DFT results

* a-InGaZnO4 model prepared by cooling at 3 K/ps, O atom (bonded to 1 In, 1 Ga and 1 Zn at 1.85 to 2.08 Å), non-defective cell, melt-quench realization 7: r2SCAN with semicore states (remark: such values missed their lab check; a learned potential made the glass) ¹⁷O NMR quadrupolar coupling parameter C_Q 3.73 MHz